Computed values

Mg2NiSc2 in #69 | r2SCAN+rVV10 | density of states within about 0.4 eV of the Fermi level 0.594 states/eV per atom
Au3CuAg2 in C2/m, +3% uniaxial strain along [010], other dimensions held | r2SCAN (remark: without LO-TO splitting) | highest zone-center phonon frequency 156 cm⁻¹